Calculated properties

hydroxylated α-cristobalite SiO2(101) (single silanols, 4.9 OH/nm²), band of the bend of OH bonded to Si (mixed with the Si-O stretch of OH bonded to Si; the 3rd highest in wavenumber of 4 such; one mode per cell) at the reacting site after the step O-H* + Si(nPr)(OMe)3 → O-Si(nPr)(OMe)2* + MeOH, in-plane cell area of 1.6 nm²; DFT-PBEsol (remark: such values missed their lab check in r2SCAN+rVV10; the product may have lower forms); harmonic frequency ω: 926 cm^-1